| Crystal | System | Theory | Remark | Segregation energy relative to the most stable site in bulk CoSi<sub>2</sub> (negative if bound) [eV] |
|---|---|---|---|---|
| fluorite CoSi<sub>2</sub> Σ17 (1 -5 5)/(-7 -1 1) asymmetric 61.9° grain boundary doped with interstitial oxygen | site at rank 70 of 77 in descending stability according to a machine-learned interatomic potential, solute atoms per area 0.99 nm⁻² | PBEsol | not checked against measurements; may depend on the cell's size | 0.70 |